Ti2Co3NiSi2Ge2 (C2) by r²SCAN+rVV10 -> formation energy -0.42 eV/atom
Hf3ZrTi2Ni2 (I4mm, tetragonal) by PBEsol -> formation energy -0.20 eV/atom
V6RhNi (Pm-3, cubic) by PBEsol -> formation energy -0.25 eV/atom
GaAl2PSb2 (Imm2, orthorhombic) by r²SCAN+SOC (remark: doubtful: it includes the strain energy of another functional's geometry) -> formation energy -0.34 eV/atom
Sc2CoSiGe (C2/m, monoclinic) by r²SCAN+rVV10 -> formation energy -0.86 eV/atom
Ta6Cr5Mn (Immm, orthorhombic) by SevenNet-0 (machine-learned potential) -> formation energy -0.15 eV/atom
Sc6InGaAl4N12 (Cm, monoclinic) by PBEsol (remark: doubtful: it relaxed to a cell whose proportions differ from the given one's by over 8%) -> formation energy -1.38 eV/atom
Mn8N (Fm-3m, cubic) by PBEsol (remark: doubtful) -> formation energy -0.20 eV/atom
TaNb2Mo3 (Pmma) by r²SCAN+SOC (remark: doubtful: it includes the strain energy of another functional's geometry) -> formation energy -0.09 eV/atom
SrGa6 (P4/mmm) by optB88-vdW (remark: doubtful: it includes the strain energy of another functional's geometry) -> formation energy -0.28 eV/atom
Y3ScPt4Ag4 (Cm) by HSE06 -> formation energy -0.89 eV/atom
AcTlSe2 (R-3m, rhombohedral) by r²SCAN+SOC (remark: doubtful: it includes the strain energy of another functional's geometry) -> formation energy -1.62 eV/atom